Computed values

We ran DFT-PBEsol on orthorhombic Ti6W5Al (Immm) ([100] axis strained uniaxially by -3%) and found that its mean density of states in a window of roughly ±0.4 eV centred on E_F is 1.142 states/eV per atom, its energy difference ΔE with respect to the unstrained lattice is 6.245 meV per atom and its uniaxial tensile stress (negative in compression) is -3.642 GPa. When CrPt6Cu (P4/mmm) (P4/mmm order with 67% unlike pairs) is calculated with BEEF-vdW, the mean density of states in a window of roughly ±0.4 eV centred on E_F is 1.078 states/eV per atom, the near-E_F spin polarization is 28.30 % and the maximum local spin moment is 2.463 Bohr magnetons. When orthorhombic Cu3W13 (Amm2) is calculated with r2SCAN+SOC, the mean density of states in a window of roughly ±0.4 eV centred on E_F is 0.632 states/eV per atom. When Fe3B (I-42m) (-1.5% biaxial strain in the (001) plane) is calculated with HISS, the mean density of states in a window of roughly ±0.4 eV centred on E_F is 0.259 states/eV per atom, the near-E_F spin polarization is -34.31 % and the maximum local spin moment is 2.956 Bohr magnetons. When güggenite (MgCu2O3) (+6.75% shear deformation between [001] and [010]) is calculated with DFT-r2SCAN, the mean density of states in a window of roughly ±0.4 eV centred on E_F is 0.355 states/eV per atom, the energy difference ΔE with respect to the unstrained lattice is 5.484 meV per atom and the τ is 2.635 GPa. We ran mBEEF on Sr3Pd3Ga2Sn (Imm2) and found that its mean density of states in a window of roughly ±0.4 eV centred on E_F is 0.453 states/eV per atom. We ran r2SCAN+D3(BJ) on monoclinic Hf3TaS2Te5Se (Pm) (biaxially strained by +3% in the (010) plane) and found that its mean density of states in a window of roughly ±0.4 eV centred on E_F is 0.384 states/eV per atom, its energy difference ΔE with respect to the unstrained lattice is 9.935 meV per atom and its average in-plane normal stress (+ tensile, − compressive) is 1.800 GPa. When orthorhombic Zr3Pd3Al2Ga (Amm2) (ordered Amm2 structure with 50% unlike-atom pairs) is calculated with DFT (LDA), the mean density of states in a window of roughly ±0.4 eV centred on E_F is 0.532 states/eV per atom. We ran optPBE-vdW on tetragonal Nb3Cr5C4 (P4mm) (ferromagnetically ordered) and found that its mean density of states in a window of roughly ±0.4 eV centred on E_F is 0.597 states/eV per atom, its near-E_F spin polarization is 16.22 % and its maximum local spin moment is 1.830 Bohr magnetons. We ran DFT-PBEsol on rhombohedral ZrTi6Sn4 (R-3m) (biaxially strained by +1% in the (0001) plane) and found that its mean density of states in a window of roughly ±0.4 eV centred on E_F is 1.065 states/eV per atom, its energy difference ΔE with respect to the unstrained lattice is 2.702 meV per atom and its average in-plane normal stress (+ tensile, − compressive) is 2.381 GPa. When orthorhombic Sc3Hf2TaCo6 (Cmmm) is calculated with DFT-r2SCAN, the mean density of states in a window of roughly ±0.4 eV centred on E_F is 0.405 states/eV per atom, the near-E_F spin polarization is 63.95 %, the arithmetic mean of the Voigt and Reuss shear moduli is 80.08 GPa, the Young's modulus (Voigt–Reuss–Hill average) is 200.7 GPa, the maximum local spin moment is 1.271 Bohr magnetons and the Poisson's ratio (Voigt–Reuss–Hill average) is 0.253. We ran DFT-r2SCAN on trigonal Co6NiTa2V2 (P3m1) (-4.5% (0001) biaxial strain, out-of-plane dimension fixed) and found that its mean density of states in a window of roughly ±0.4 eV centred on E_F is 0.714 states/eV per atom, its energy difference ΔE with respect to the unstrained lattice is 103.1 meV per atom and its average in-plane normal stress (+ tensile, − compressive) is -33.37 GPa.